Computed values

AlCr(BO3)2 [R-3] / DFT-HSE06 / calculated band-gap energy: 4.99 eV
CdAsP [P41212], temperature: 300, mass of: As, mass: 121.8 / Boltzmann equation in PET-MAD, on a structure that the potential relaxed and DFT didn't, with As's mass set to 121.8 / average lattice thermal conductivity at 300 K from the Boltzmann transport equation (machine-learned potential, mass of one element changed): 4.17 W m-1 K-1 / lattice thermal conductivity along the most conductive direction at 300 K from the Boltzmann transport equation (machine-learned potential, atomic mass of one element changed): 4.47 W m-1 K-1 / lowest directional κL at 300 K from the phonon Boltzmann transport equation using a machine-learning interatomic potential, with one element's mass modified: 3.58 W m-1 K-1 / κL,max/κL,min at 300 K with the mass of one element altered (MLIP, BTE): 1.25 / average κL at 300 K without isotope scattering (MLIP, BTE, one element's mass altered): 4.20 W m-1 K-1 / phonon ⟨Γ/ω⟩ at 300 K (MLIP, BTE, modified mass for one element): 1.17 %